First-principles data

compound, space group, system, method, remark, net magnetization [μ_B/atom]
tetragonal Ag8Fe intermetallic, "I4/mmm, tetragonal", -, PBEsol+SOC, not the ground state, 0.33
hexagonal NbCoPb intermetallic, "P-62m, hexagonal", -, DFT (PBEsol), -, 0.13
trigonal manganese cobalt silicide Mn2Co3Si, "P-3m1, trigonal", -, DFT (PBEsol), -, 1.50
tetragonal europium nickel antimonide EuNi2Sb2, "I4/mmm, tetragonal", -, hybrid DFT (HSE06), -, 1.40
tetragonal MnNiGa2 intermetallic, "P4/mmm, tetragonal", -, DFT (PBEsol), -, 0.52
trigonal Co9AuSn2 intermetallic, "P-3m1, trigonal", -, hybrid DFT (HSE06), "doubtful: the cells may be in different spin or electronic states, so their differences needn't come from the stated change", 1.45
monoclinic MnSn2Se3S3, "Cm, monoclinic", (001)-plane biaxial strain: +1%, hybrid DFT (HSE06), -, 0.33
monoclinic WVNbTaTe8, "Cm, monoclinic", -, optB88-vdW, -, 0.13
tetragonal ScTi2Cr3 intermetallic, "P4/mmm, tetragonal", (001)-plane biaxial strain: +2.4%, DFT (r2SCAN), doubtful, 0.14
trigonal manganese gallium silicide Mn2Ga2Si, "P-3m1, trigonal", (0001)-plane biaxial strain: -2%, DFT (PBEsol), -, 0.67
cubic Ta3TiMn8Al4 intermetallic, "Pm-3m, cubic", -, PBEsol+SOC, -, 0.56
NpSO5, -, two-dimensional (2D) nanosheet, hybrid DFT (HSE06), -, 0.14